According to PBE+D3(BJ), NbMoSe4 in P21/m has a theoretical band gap of 0.0 eV.